Computed values

CuAu-ordered Ga₀.₅Al₀.₅As, -1% equibiaxial strain in (001) | LDA | lowest optical phonon at the zone centre (negative if imaginary): 81.13 cm⁻¹
orthorhombic As₂NiV in Pmn2₁, no. 31 | MACE-MPA-0 (machine-learned potential) | lowest optical phonon at the zone centre (negative if imaginary): 82.87 cm⁻¹
monoclinic AlB₂N₂P in Cm, no. 8 | PET-OMat-S+D3(BJ) (machine-learned potential) | lowest optical phonon at the zone centre (negative if imaginary): 62.80 cm⁻¹
trigonal Ca₂CdHgS₄ in P3m1, no. 156 | PBE | lowest optical phonon at the zone centre (negative if imaginary): 17.69 cm⁻¹
matlockite-type BaFCl in P4/nmm | PBE | lowest optical phonon at the zone centre (negative if imaginary): 75.96 cm⁻¹ | mean electronic relative permittivity: 2.922 | long-wavelength refractive index (mean over directions): 1.709 | birefringence (extraordinary less ordinary index): -0.012; vs experiment: refractive index = 1.64 (tetragonal, single value)
orthorhombic FeMnNi₅Pt in Immm, no. 71 | SevenNet-0 (machine-learned potential) | lowest optical phonon at the zone centre (negative if imaginary): 55.83 cm⁻¹
anatase titania in I4₁/amd, no. 141, -3% equibiaxial strain in (110) | GFN1-xTB (tight binding) | lowest optical phonon at the zone centre (negative if imaginary): 33.16 cm⁻¹
K4PbCSe in R3m | PET-OMat-S+D3(BJ) (machine-learned potential) | lowest optical phonon at the zone centre (negative if imaginary): 19.33 cm⁻¹
tetragonal C₂SiZr in P4/mmm, no. 123 | PBEsol | lowest optical phonon at the zone centre (negative if imaginary): -376.0 cm⁻¹
K3NaTe2O8 in P-3m1 | PBEsol | lowest optical phonon at the zone centre (negative if imaginary): -50.04 cm⁻¹ | mean electronic relative permittivity: 2.776 | long-wavelength refractive index (mean over directions): 1.666 | birefringence (extraordinary less ordinary index): 0.023
tetragonal ordered Zn₀.₅Hg₀.₅I₂ in P-4m2, no. 115, uniaxially strained by -1.6% along [100] | PBE+D3(BJ) | lowest optical phonon at the zone centre (negative if imaginary): 13.54 cm⁻¹ | mean electronic relative permittivity: 5.375
tetragonal NiSi₄Ti in P4/mmm, no. 123 | PBEsol | lowest optical phonon at the zone centre (negative if imaginary): 214.4 cm⁻¹